Task: estimate the r2SCAN result for heavily doped InGaZnO$_4$ (R3m) in which 1.4×10²¹ tellurium atoms per cm³ replace 11.1% of the indium atoms (Ga and Zn on separate crystal planes, periodically arranged neutral dopants, cell fixed to the undoped r2SCAN one, site point group m, spin-orbit interaction omitted) (remark: not checked against measurements; another form is close in energy, and other methods may prefer it).
Answer: Fermi level above the conduction band edge (undoped host with as many electrons in rigid bands) 1.338 eV and density of states at the Fermi level (undoped host with as many electrons in rigid bands) 2.1e+21 per eV per cm³

Task: estimate the r2SCAN on HSE06 geometries result for In$_{Hf}$–Zr$_{Hf}$ in monoclinic HfO$_2$ (charge +1, spin 1, about C1 symmetry, nucleus: Hf with 7 O at 2.07 to 2.19 Å, 3.71 Å from the atom with the most spin).
Answer: net spin on the atom (in its Voronoi cell) -0.017 electrons

Task: estimate the r2SCAN result for the S$_{i}$ defect in Mo$_3$Si (Pm-3n, cubic) (minimum-energy S site, neighbors: 1 Si and 4 Mo, with Si dislodged from host lattice sites) (remark: rough, from a coarse k-mesh).
Answer: relaxation volume 20.2 Å³

Q: What does r2SCAN give for a Zn atom (bonded to 4 O; 2.56 Å from the defect) at an O vacancy holding two H (charge +2; as one H on metal and a hydroxyl; the missing O was bonded to 2 Ga and 1 Zn; nearest metals Ga at 1.8 Å, Ga at 1.9 Å, Zn at 2.6 Å, Ga at 2.9 Å and Ga at 3.7 Å) in amorphous phase of In-Ga-Zn-O with 1:4:1 cation stoichiometry (remark: not checked against measurements; a learned potential made the glass; without the cell's charged background, about 0.2 eV higher per unit of positive charge; with the core hole its sign may differ)?
A: The initial-state Zn 1s binding-energy shift (relative to its element's mean in the defect-free film) is 0.57 eV and the initial-state Zn 1s binding-energy shift (relative to the same atom without the defect) is 0.55 eV.

Task: estimate the HSE06 result for the Sc$_{Zr}$ defect in monoclinic ZrO$_2$ (P2$_1$/c, monoclinic) (charge +1, spin 1, about C1 symmetry, nucleus: O with 3 Zr at 2.04 to 2.23 Å, 2.65 Å from the atom with the most spin) (remark: a lower, rearranged state exists).
Answer: isotropic ¹⁷O hyperfine coupling a -7.16 MHz, axial ¹⁷O hyperfine coupling b (A∥ = a + 2b) -6.14 MHz, quadrupole coupling eQVzz/h of ¹⁷O -1.58 MHz, field-gradient asymmetry η 0.65, net spin on the atom (in its Voronoi cell) 0.073 electrons and net s spin on the atom (in its PAW sphere) 0.002 electrons

Q: What does RPBE//rev-vdW-DF2 give for the reaction Al(N(CH3)2)Cl2* → Al(N(CH3)2)Cl* + Cl* on Al/Cu-terminated θ-CuAl2(101)?
A: The activation barrier from the adsorbed reactant is 0.43 eV and the energy of the transition state relative to the gas-phase reactant is -0.52 eV.

Q: What does HSE06 give for In$_{Ga}$–V$_{Ga}$ in GaN (spin-polarized, total moment 1 μB at charge state -2 and 0 μB at charge state -3) (remark: such energies were too low in their lab check)?
A: The vertical emission energy if radiative (electron capture at charge -2) is 0.35 eV, the vertical photoionization energy (electron release from charge -3) is 1.48 eV, the vertical emission energy if radiative (hole capture at charge -3) is 1.73 eV and the vertical photoionization energy (hole release from charge -2) is 2.86 eV.

Q: What does rev-vdW-DF2 give for Hf in place of one Si atom 0.3 Å below the Si-terminated C49-TiSi2(021) surface (axes a < c < b) (remark: the real surface would probably be partly covered by its own adatoms)?
A: The height of Hf above the clean surface's top atoms is 0.05 Å, the displacement of Hf from the lattice site is 0.49 Å, the distance from Hf to the nearest Si is 2.68 Å, the distance from Hf to the nearest Ti is 2.73 Å, the Bader charge of Hf is 0.83 e and the largest displacement of a host atom is 0.25 Å.

Q: What does HSE06 give for a Si vacancy near the interface of a HfO$_2$/SiO$_2$ stack on Si(110) (2.7 Å into the Si from interface 4, the lower (110) face of Si against SiO2, at a site bonded to 4 Si) (remark: one site in one model; this method missed its lab check)?
A: The isotropic Si-29 hyperfine coupling of the atom with the most spin (charge state -1) is -285.0 MHz.

Q: What does PBE0-D3(BJ)/SMD//B3LYP-D4 give for hydrolysis of the Ge–Si bond in the SiGe cluster model Ge(OH)F$_2$-SiH$_3$ by H2O in aqueous solution (pure water, 3 explicit water molecules added, via the associative pathway) (remark: this method missed its lab check; ωB97M-V's barriers for Ge and SiGe are far above those from measured etch rates)?
A: The Gibbs energy barrier at 25 °C (largest rise from the reactants or any minimum reached first) is 185.8 kJ/mol and the log10 of the Eyring rate per bond in s⁻¹ (25 °C, in pure water) is -19.8.

Q: What does r2SCAN+rVV10 give for the reaction Si-Si + NH3 → Si-NH2 + H-Si of one molecule with one Si-Si bond in silicon-rich amorphous SiN:H network in which H makes up 13% of the atoms (Si$_{52}$N$_{56}$H$_{16}$ cell) (at one 2.6 Å Si–Si bond selected for a low-lying TS, attacked centre linked to 2 N and 2 Si, leaving centre to 1 N and 3 Si with its back bonds at 109°, 112° and 126° to that bond) (remark: not checked against measurements; the glass is a bond-switching model)?
A: The energy of the molecule beside the bond before it reacts (relative to the free gas and the empty glass) is -0.60 eV.

Q: What does HSE06 give for F$_{i}$–F$_{i}$ in Ge (at the measured lattice, charge 0, C2h symmetry, local vibrational mode: the highest of 4, shared by the defect's F and F) (remark: the cell may be too small)?
A: The harmonic wavenumber (64-site cell, one k-point) is 442 cm-1.

Task: estimate the rev-vdW-DF2 result for CHNH$_2$ adsorbed on RuAl(110) exposing both Al and Ru atoms (remark: this method missed its lab check).
Answer: formation energy (against CH4(g), NH3(g) and H2(g)) 0.65 eV

Task: estimate the r2SCAN on r2SCAN+rVV10 geometries result for a Si atom (in Cl3Si; bonded to 3 Cl, and to 3 Pd of the surface) of reacted SiCl4 (split into Cl3Si (on Pd) and Cl (on Pd)) on clean (111) surface of palladium (coverage 0.95 × 10¹⁴ cm⁻²) (remark: other products may be lower).
Answer: Bader charge of Si (ground state) 2.18 e, Bader charge of Si (with the core hole, counting its charge) 1.36 e and adsorbate's gain of Bader electrons with the core hole (which overstates the charge transfer) 1.18

Task: estimate the HSE06 result for Ca$_{Y}$–Hf$_{Y}$ in bixbyite Y$_2$O$_3$ (charge +1, spin 1/2, on the Y site with 6 O at a mean 2.28 Å and the Y site with 6 O at a mean 2.28 Å, about C1 symmetry, nucleus: O with 4 Y at 2.22 to 2.37 Å, 2.99 Å from the atom with the most spin).
Answer: principal ¹⁷O hyperfine value (smallest in size) 0.34 MHz, principal ¹⁷O hyperfine value (middle in size) 0.53 MHz, principal ¹⁷O hyperfine value (largest in size) -21.0 MHz and core-polarization part of the isotropic ¹⁷O hyperfine coupling 5.97 MHz

Task: estimate the transition-state theory on r2SCAN+rVV10 result for the reaction Si-O + HBr → Si-Br + H-O of one molecule with one Si-O bond in amorphous SiOCN with 11 at.% H (Si$_{40}$O$_{40}$N$_{18}$C$_{10}$H$_{14}$ model) (one representative 1.61 Å bond in a 152° Si–O–Si linkage, with 2 O, 1 N and 1 C ligands on the attacked Si and 2 Si on the leaving O) (remark: not checked against measurements; the glass is a bond-switching model; the attacked bond doesn't fully break; no tunnelling or back reaction).
Answer: log10 of the prefactor in s⁻¹ (including the zero-point term, 900 °C) 11.5

Q: What does r2SCAN give for an O atom (neighbours Ga at 1.86 Å (which has 4 O), Ga at 1.89 Å (3 O), Zn at 1.91 Å (4 O); 3.02 Å from the defect) at an O vacancy holding one H (charge 0; as H on metal; the missing O was bonded to 1 In, 1 Ga and 1 Zn; nearest metals In at 2.0 Å, Zn at 2.2 Å, Ga at 2.4 Å, Zn at 3.1 Å and Zn at 3.2 Å) in amorphous phase of In-Ga-Zn-O with 1:1:2 cation stoichiometry (remark: not checked against measurements; a learned potential made the glass; it may ionize in a larger cell; this form is never the stable one in HSE06)?
A: The isotropic ¹⁷O hyperfine coupling is -53.1 MHz, the principal ¹⁷O hyperfine value (smallest in size) is -46.1 MHz, the principal ¹⁷O hyperfine value (middle in size) is -46.5 MHz and the principal ¹⁷O hyperfine value (largest in size) is -66.8 MHz.

Task: estimate the PBEsol result for (K,Nb)-substituted perovskite BaTiO$_3$ with 2 K_Ba and 2 Nb_Ti in a 8-f.u. cell (space group Cm, single quasi-random configuration, relaxed stress-free cell) (remark: not checked against measurements).
Answer: lowest zone-center optical phonon (40-atom cell, no LO-TO splitting) 93 cm-1 and highest zone-center optical phonon (40-atom cell, no LO-TO splitting) 822 cm-1

Q: What does optB88-vdW//rev-vdW-DF2 give for WCl$_6$ on CH$_3$-precovered (4.8 nm⁻²) Si-terminated tetragonal WSi$_2$(112) (A = 1.24 nm²) (remark: the same calculation in rev-vdW-DF2 missed its lab check on clean surfaces; includes a transfer of charge that depends on the cell, and is probably overstated; an adsorbed state may be short-lived; it binds differently on the clean surface)?
A: The change in adsorption energy from the clean surface (positive if weaker) is 1.24 eV.

Task: estimate the r2SCAN result for an O atom (bonded to 1 In and 2 Ga; 2.89 Å from the defect) at an O vacancy holding two H (charge 0; as two H on metals; the missing O was bonded to 1 In and 2 Ga; nearest metals Ga at 1.9 Å, Ga at 2.0 Å, In at 2.5 Å, In at 3.1 Å and In at 3.3 Å) in amorphous indium gallium oxide with an atomic In:Ga ratio of 2:1 (remark: not checked against measurements; a learned potential made the glass; with the core hole its sign may differ).
Answer: initial-state O 1s binding-energy shift (relative to its element's mean in the defect-free film) -0.21 eV and initial-state O 1s binding-energy shift (relative to the same atom without the defect) 0.13 eV

Task: estimate the DD-PBE0 on HSE06 geometries result for the Be$_{Si}$ defect in Si (charge -1, spin 1/2, about Cs symmetry, nucleus: Si with 1 Be at 2.33 Å and 3 Si at 2.35 to 2.36 Å, with the most spin) (remark: probably depends on the cell's size).
Answer: net spin on the atom (in its Voronoi cell) 0.142 electrons

Q: What does PBEsol on HSE06 geometries give for C$_{Si}$–F$_{C}$ in 4H-SiC (P6$_3$mc, hexagonal) (4H polytype, charge 0, spin 1/2, on the hexagonal site of Si and the quasi-cubic site of C, about Cs symmetry, nucleus: Si with 4 C at 1.87 to 2.00 Å, 3.22 Å from the atom with the most spin) (remark: the isotropic part lacks core polarization)?
A: The isotropic ²⁹Si hyperfine coupling a is -66.8 MHz and the axial ²⁹Si hyperfine coupling b (A∥ = a + 2b) is -7.08 MHz.

Task: estimate the r2SCAN+rVV10 result for a gain peak (mostly the O-H stretch of weakly hydrogen-bonded OH bonded to Ga and In) in the infrared difference spectrum (after less before, reacting groups only, field normal to the surface, 20 cm-1 line width) of the step O-Si(SiCl3)Cl2* + H2O → O-Si(SiCl3)Cl(OH)* + HCl (earlier: Si2Cl6 binds at O-H and loses Cl as HCl; SiCl3 = trichlorosilyl) on amorphous InGaZnO$_4$ with a surface OH density of 6.9 nm⁻² (simulation cell of 1.2 nm²) (remark: such values missed their lab check in r2SCAN+rVV10; one small patch, and a learned potential made the glass; the product may have lower forms).
Answer: harmonic wavenumber 3727 cm-1

Task: estimate the rev-vdW-DF2 result for the Si-terminated IrSi(011) slab with Pd substituted at one Si site 2.7 Å below the surface (axes chosen so that b < a < c) (remark: this method missed its lab check on pure metals).
Answer: substitution energy (Pd taken from solid Pd, Si returned to solid Si) 3.16 eV

Q: What does LC-ωPBE give for a Si dangling bond (backed by two O and one Si) near the interface of SiO2 on Si(110) (1.4 Å into the amorphous SiO2 from interface 1, total charge 0, reaction: Si• + H2 → Si-H + H) (remark: one path at one site in one model; the same calculation in HSE06 missed its lab check)?
A: The reaction energy from separated reactants to separated products is 0.62 eV.

Task: estimate the LAK on r2SCAN geometries result for an In atom (with a share of the trapped electrons; neighbours O at 2.13, 2.20, 2.21, 2.25 and 2.33 Å; nearest metal In at 3.02 Å; 2.36 Å from the defect) at an O vacancy holding one H (charge -1; as H on metal; the missing O was bonded to 4 In; nearest metals In at 1.7 Å, In at 2.3 Å, In at 2.4 Å, In at 2.7 Å and In at 3.2 Å) in amorphous indium gallium oxide with an atomic In:Ga ratio of 3:1 (remark: such values missed their lab check, which had only other elements; a learned potential made the glass; it may ionize in a larger cell; metals trap two of the electrons, and in HSE06 such forms are almost never as stable as charge +1).
Answer: quadrupole coupling C_Q of ¹¹⁵In 128 MHz and field-gradient asymmetry η 0.66

Q: What does r2SCAN+rVV10//rev-vdW-DF2 give for the CCHCC* fragmentation step giving CHC* + C2* on an Ir(100) slab (remark: not checked against measurements)?
A: The reaction energy (each species adsorbed separately) is 0.13 eV.

Q: What does rev-vdW-DF2 give for the band of the N-H stretch of hydrogen-bonded NH2 bonded to Hf and Si (one mode per cell) at the reacting site after the step N-H* + HfCl4 → N-HfCl3* + HCl on β-phase Si$_3$N$_4$ (10-10) surface with areal densities of 4.5 NH$_2$/nm² and 4.5 NH/nm² (simulation cell of 1.3 nm²) (remark: such values missed their lab check in r2SCAN+rVV10; the product may have lower forms)?
A: The harmonic wavenumber is 2914 cm-1.

Task: estimate the ωB97M-V/SMD//B3LYP-D4 result for the second intermediate in the aqueous cleavage of the Ge-N bond of GeF3-NHGe(OH)3 (a cluster model of the oxidised surface of a nitride of Ge) by HF (3 further explicit waters, etchant at 1 mol/L, associative path; at this point: adduct).
Answer: Ge-N Wiberg bond order (bond to the leaving group) 0.63, intrinsic atomic orbital charge on the central Ge 1.89 e, intrinsic atomic orbital charge on the leaving N -0.92 e and Ge-O Wiberg bond order (new bond) 0.48

Task: estimate the harmonic transition-state theory on optB88-vdW//rev-vdW-DF2 result for Si$_3$H$_8$* → SiH$_3$SiH$_2$SiH$_2$* + H* on the Ni-terminated (100) surface of δ-Ni$_2$Si (b < a < c setting) with 2.9 PF$_3$/nm² preadsorbed (A = 1.05 nm²) (remark: the same calculation in rev-vdW-DF2 missed its lab check on clean surfaces' barriers; the layer rearranges into a higher form than its reference, and a lower one may exist; an adsorbate has partly split; it may split as it lands).
Answer: log10 of the forward rate constant in s⁻¹ (200 °C) 12.6, log10 of the forward rate constant in s⁻¹ (300 °C) 12.7 and log10 of the forward rate constant in s⁻¹ (400 °C) 12.8

Q: What does transition-state theory on RPBE with r2SCAN+rVV10's prefactor give for a single Ge adatom on bare CoSi2(111), ending in a Si-Co-Si trilayer (remark: the same calculation in r2SCAN+rVV10 missed its lab check on barriers)?
A: The rate per path of hopping in the easiest direction (25 °C) is 16 s⁻¹, the rate per path of hopping in the easiest direction (100 °C) is 2800 s⁻¹, the rate per path of hopping in the easiest direction (250 °C) is 1e+06 s⁻¹ and the rate per path of hopping in the easiest direction (400 °C) is 2.7e+07 s⁻¹.

Q: What does r2SCAN give for planar-constrained hexagonal h-Zn$_{0.67}$Mg$_{0.33}$O doped with La on 12.5% of cation sites and charge-balanced by 6.25% cation vacancies (unstressed, disorder represented by a single Zn$_{23}$Mg$_{16}$La$_6$O$_{48}$ quasirandom cell) (remark: not checked against measurements)?
A: The energy relative to the wurtzite phase is 86.2 meV per formula unit.